Task: estimate the PET-OMAD-S (machine-learned potential) result for InGaAl2Sb3As in #8.
Answer: E_form -0.14 eV atom⁻¹

Q: What does DFT-PBEsol give for YInW2O8 in #164?
A: The stiffness matrix element C13 is 19.07 GPa, the stiffness matrix element C33 is 36.99 GPa, the stiffness matrix element C44 is 8.02 GPa, the Poisson's ratio (Voigt–Reuss–Hill average) is 0.340, the longitudinal wave speed cL in a polycrystal is 3.125 km/s and the transverse acoustic velocity vT in polycrystalline form is 1.537 km/s.

Task: estimate the HSE03 result for Nb4AsP3 in #8.
Answer: cell volume per atom 16.1 Å³/atom

Task: estimate the hybrid DFT (HSE06) result for NaHf2N3 in #164 (+1% (0001) biaxial strain).
Answer: lattice constant a 3.272 angstrom, c-axis length 8.306 angstrom, density ρ 9.100 g/cm^3, avg. NN distance rNN 2.237 angstrom, min. Na–1NN distance 2.598 angstrom and maximum distance from Na to its first-shell neighbors 2.598 angstrom